At the ωB97M-V//ωB97X-D3(BJ) level, gaseous MoClBr4⁻ (triplet, anion of: tetrabromochloromolybdenum) (remark: the singlet is spin-contaminated, so the true gap is probably about twice this) shows an E(singlet) − E(triplet) of 0.36 eV.
According to r²SCAN-D4//ωB97X-D3(BJ), gaseous TeS (name: tellurium monosulfide) (remark: the singlet is spin-contaminated, so the true gap is probably about twice this) has an E(singlet) − E(triplet) of 0.24 eV.
According to B2GP-PLYP-D3(BJ)//ωB97X-D3(BJ), gaseous Ta(OMe) (name: methoxotantalum) (remark: the singlet is spin-contaminated, so the true gap is probably about twice this; spin-contaminated) has an E(singlet) − E(triplet) of 0.24 eV.
At the ωB97M-V//ωB97X-D3(BJ) level, gaseous Mo(OH)3⁻ (triplet, anion of: trihydroxomolybdenum) (remark: the singlet is spin-contaminated, so the true gap is probably about twice this) shows an E(singlet) − E(triplet) of 0.46 eV.